First-principles data

According to optPBE-vdW, a (11-20) surface slab of In2CoNiSb2 (~9 Å thick ({110} of the parent cubic lattice), outermost Co replaced by Cu) has a workfunction of 4.47 eV.
At the r2SCAN level, the (11-20) hexagonal Zr4SnC2Se surface (P-6m2, no. 187) (5.1 Å thick film) shows a workfunction of 3.40 eV.
According to r2SCAN+rVV10, the (11-20) rhombohedral Co4NiCu2 surface (R3m, no. 160) (3.7 Å thick film) has a workfunction of 4.44 eV.
According to HSEsol, the (110) surface of La2PdNiCu (P21/m) (14.1 Å film) has a workfunction of 2.84 eV.
According to rev-vdW-DF2, the (100) surface of La3GeN (P4/mbm) (10.5 Å film) has a workfunction of 2.46 eV.
According to PBEsol, the (11-20) rhombohedral LaAg2Zn surface (R-3m, no. 166) (11.4 Å thick film) has a workfunction of 3.71 eV.
At the r2SCAN level, the (100) orthorhombic Au2InSn surface (Pmmn, no. 59) (4.2 Å thick film) (remark: doubtful) shows a workfunction of 4.23 eV.
According to PBEsol, the (110) monoclinic La8AgCu2 surface (C2/m, no. 12) (5.0 Å thick film) has a workfunction of 2.77 eV.